DFT results

1. MgTa2O6 in P42/mnm, temperature: 300: Boltzmann equation in PET-OMAD, on a structure that the potential relaxed and DFT didn't mean lattice thermal conductivity at 300 K by the Boltzmann equation in a learned potential 7.55 W/(m K), mean lattice thermal conductivity with one isotope of each element at 300 K by the Boltzmann equation in a learned potential 7.57 W/(m K), mean width of the phonons, as a share of their frequency, at 300 K by the Boltzmann equation in a learned potential 2.54 %, share of the lattice thermal conductivity that is tunnelling between modes at 300 K by the Boltzmann equation in a learned potential 6.31 %, share of the heat-carrying phonons' scattering that is by four-phonon collisions at 300 K by the Boltzmann equation in a learned potential 9.1 %, free path beyond which half of the heat is carried at 300 K by the Boltzmann equation in a learned potential 28.6 nm
2. LaBeB₃O₇ in #7, temperature: 300: Boltzmann equation in PET-MAD, on a structure that the potential relaxed and DFT didn't mean lattice thermal conductivity at 300 K by the Boltzmann equation in a learned potential 9.49 W/(m K), lattice thermal conductivity in its best direction at 300 K by the Boltzmann equation in a learned potential 11.02 W/(m K), lattice thermal conductivity in its worst direction at 300 K by the Boltzmann equation in a learned potential 7.48 W/(m K), ratio of the best direction's lattice thermal conductivity to the worst's at 300 K by the Boltzmann equation in a learned potential 1.47, mean lattice thermal conductivity with one isotope of each element at 300 K by the Boltzmann equation in a learned potential 9.57 W/(m K), mean width of the phonons, as a share of their frequency, at 300 K by the Boltzmann equation in a learned potential 0.79 %